DFT results

1. Sc6CdIn [P-6m2], point defect Zn_In, 1 in 6: PBEsol lattice constant a 6.315 angstrom, cell parameter along the c axis 5.108 angstrom, ⟨dNN⟩ (dopant site, 12-fold coordination) 3.096 angstrom, change in average atomic volume -0.694 %
2. LaBr2Cl [Pm]: PBEsol lattice constant a 7.637 angstrom, lattice parameter b 4.401 angstrom, cell parameter along the c axis 7.799 angstrom, ρ 4.837 g/cm³, average nearest-neighbour interatomic distance 2.994 angstrom, β (conventional cell) 118.9 °